The (110) surface of NbNi$_{2}$Sn in Fm$\bar{3}$m, cubic (13.0 Å thin film) was studied in HSE06 hybrid DFT, where its density of states within about 0.2 eV of the Fermi level equals 0.401 states/eV per atom.

The (11$\bar{2}$0) surface of Ti$_{4}$InSnC$_{2}$ in P$\bar{6}$m2, hexagonal (7.8 Å thin film) was studied in DFT (PBEsol), where its density of states within about 0.2 eV of the Fermi level equals 0.672 states/eV per atom.

A (010) film of Ni5Si (about 11 Å thick, with Pt for the outermost Ni) was studied in DFT-LDA, where its density of states within about 0.2 eV of the Fermi level equals 1.227 states/eV per atom and its largest spin moment on one atom equals 0.003 μB.

Within TM, the (0001) surface of NiSn$_{3}$ in P6$_{3}$/m, hexagonal (5.9 Å thin film) (remark: doubtful) is found to have a density of states within about 0.2 eV of the Fermi level of 0.577 states/eV per atom.

The (110) surface of Ti4RhAg in P4/mmm (8.5 Å film) was studied in vdW-DF3-opt2, where its density of states within about 0.2 eV of the Fermi level equals 1.272 states/eV per atom.

The (010) surface of ZrTi2Nb6 in C2/m (9.2 Å film) was studied in DFT (PBEsol), where its density of states within about 0.2 eV of the Fermi level equals 1.440 states/eV per atom.

The (100) surface of BaNiSnGe2 in I4mm (4.6 Å film) was studied in HSE06 hybrid DFT, where its density of states within about 0.2 eV of the Fermi level equals 0.464 states/eV per atom.

Within r²SCAN+rVV10, the (010) surface of NiIn$_{2}$ in Fddd, orthorhombic (4.7 Å thin film) is found to have a density of states within about 0.2 eV of the Fermi level of 0.665 states/eV per atom.